Within r²SCAN, a Cr atom occupying a vanadium lattice site in VCo3 (space group Pm-3m) (sublattice concentration 1/8) is found to have a lattice constant a of 3.472 angstrom, an average bond length at the dopant site (12 nearest neighbors) of 2.434 angstrom and a change in average atomic volume of -0.372 %.

Within r²SCAN, face-centered cubic gold is found to have an electronic DOS in a window of about ±0.4 eV centered on the Fermi energy of 0.270 states/eV per atom.